Calculated properties

PET-OMat-S (machine-learned potential) run on ZrSi₂C₃ (I-4m2) finished: lowest optical phonon at the zone centre (negative if imaginary) = 173.7 cm⁻¹
MACE-MPA-0 (machine-learned potential) run on MgB₂TiO₆ (R-3) finished: lowest optical phonon at the zone centre (negative if imaginary) = 221.0 cm⁻¹
LDA run on CsCl (Pm-3m), (110) biaxial strain, ε = -3% finished: lowest optical phonon at the zone centre (negative if imaginary) = 105.2 cm⁻¹, mean electronic relative permittivity = 3.244; vs measured: unstrained CsCl (Pm-3m): electronic permittivity 2.67
SevenNet-l3i5 (machine-learned potential) run on PtPdSi (Pm) finished: lowest optical phonon at the zone centre (negative if imaginary) = 43.85 cm⁻¹
PBE run on W₅Mo₂ (Fmmm) finished: lowest optical phonon at the zone centre (negative if imaginary) = 55.21 cm⁻¹
PET-MAD-S 1.6 (machine-learned potential) run on Ge₂SeTe (P4/mmm) finished: lowest optical phonon at the zone centre (negative if imaginary) = -129.0 cm⁻¹
PET-MAD-S 1.6+D3(BJ) (machine-learned potential) run on wurtzite InSb finished: lowest optical phonon at the zone centre (negative if imaginary) = 33.20 cm⁻¹
PET-OMat-S (machine-learned potential) run on GaN, -1% [1-100] uniaxial strain finished: lowest optical phonon at the zone centre (negative if imaginary) = 143.2 cm⁻¹
PBE run on Ni₂SeS (P-6m2) finished: lowest optical phonon at the zone centre (negative if imaginary) = 87.31 cm⁻¹
PBEsol run on Rb₄HCl₃ (P4/mmm), (100) biaxial strain, ε = -1% finished: lowest optical phonon at the zone centre (negative if imaginary) = 26.47 cm⁻¹, mean electronic relative permittivity = 2.516, long-wavelength refractive index (mean over directions) = 1.586
MACE-MPA-0 (machine-learned potential) run on Cd₃PAs (Cmme) finished: lowest optical phonon at the zone centre (negative if imaginary) = -57.29 cm⁻¹
PBEsol run on SbGa₂PAs₂ (Cm) finished: lowest optical phonon at the zone centre (negative if imaginary) = 55.42 cm⁻¹
non-SCC DFTB (tight binding) run on 4H-SiC (P6₃mc), +1.5% equibiaxial strain in (0001), other strain components zero finished: lowest optical phonon at the zone centre (negative if imaginary) = 195.7 cm⁻¹
PBEsol run on NaLiMn3O6 (C2) finished: lowest optical phonon at the zone centre (negative if imaginary) = 128.4 cm⁻¹
PBE run on tetragonal PbTiO₃ (P4mm), -1.5% [100] uniaxial strain finished: lowest optical phonon at the zone centre (negative if imaginary) = 93.29 cm⁻¹
MACE-MPA-0+D3(BJ) (machine-learned potential) run on B2NAs (P-4m2), +1% biaxial strain in the (110) plane, other dimensions held (remark: doubtful: it relaxed to a cell whose proportions differ from the given one's by over 8%) finished: lowest optical phonon at the zone centre (negative if imaginary) = 309.9 cm⁻¹
PBEsol run on ThO₂ (Fm-3m), +2% equibiaxial strain in (001), other strain components zero finished: lowest optical phonon at the zone centre (negative if imaginary) = 248.6 cm⁻¹, mean electronic relative permittivity = 4.858, long-wavelength refractive index (mean over directions) = 2.204, birefringence (extraordinary less ordinary index) = -0.022; vs measured: unstrained ThO2 (Fm-3m): electronic permittivity 4.3 (square of refractive index above lattice frequencies), refractive index 2.17 (at 589 nm)
PET-OMat-S (machine-learned potential) run on InN, (10-10) biaxial strain, ε = -0.75% finished: lowest optical phonon at the zone centre (negative if imaginary) = 88.87 cm⁻¹
PBE run on Sn2Ge3Pb3 (P3m1) finished: lowest optical phonon at the zone centre (negative if imaginary) = 20.09 cm⁻¹
MACE-MPA-0 (machine-learned potential) run on SnC₂SiO₈ (Immm) (remark: doubtful: it relaxed to a cell whose proportions differ from the given one's by over 8%) finished: lowest optical phonon at the zone centre (negative if imaginary) = -296.1 cm⁻¹
SevenNet-l3i5 (machine-learned potential) run on W₂TiRuO₈ (P2/m) (remark: doubtful: it relaxed to a cell whose proportions differ from the given one's by over 8%) finished: lowest optical phonon at the zone centre (negative if imaginary) = -503.4 cm⁻¹
PET-MAD-S 1.6 (machine-learned potential) run on HfTiNbN₃ (P3m1) finished: lowest optical phonon at the zone centre (negative if imaginary) = 110.4 cm⁻¹
modified Tersoff (force field) run on 2H-Si, (0001) biaxial strain, ε = -0.75% finished: lowest optical phonon at the zone centre (negative if imaginary) = 186.4 cm⁻¹
r2SCAN+D3(BJ) run on tetragonal BaTiO₃ (P4mm) finished: lowest optical phonon at the zone centre (negative if imaginary) = -121.2 cm⁻¹
LDA run on HfSSe (P21/m) finished: lowest optical phonon at the zone centre (negative if imaginary) = 59.25 cm⁻¹
PBE run on YInN₂ (P3m1), in the ScInN₂ lattice finished: lowest optical phonon at the zone centre (negative if imaginary) = 89.45 cm⁻¹
PBEsol run on LaScPb (I4/mmm) finished: lowest optical phonon at the zone centre (negative if imaginary) = 51.49 cm⁻¹
PBEsol run on tetragonal CsO₂, +2% equibiaxial strain in (001), other strain components zero finished: lowest optical phonon at the zone centre (negative if imaginary) = 108.6 cm⁻¹
rigid-ion Morse (force field) run on Ca4ZnO5 (R-3m) finished: lowest optical phonon at the zone centre (negative if imaginary) = 44.96 cm⁻¹
MACE-MPA-0 (machine-learned potential) run on rocksalt LaAs (Fm-3m), +1% [110] uniaxial strain finished: lowest optical phonon at the zone centre (negative if imaginary) = 115.7 cm⁻¹
PET-OMAD-S (machine-learned potential) run on W₃TeO₁₂ (Amm2) finished: lowest optical phonon at the zone centre (negative if imaginary) = -118.4 cm⁻¹
SevenNet-l3i5+D3(BJ) (machine-learned potential) run on CuAu-ordered InGaSb₂ finished: lowest optical phonon at the zone centre (negative if imaginary) = 40.01 cm⁻¹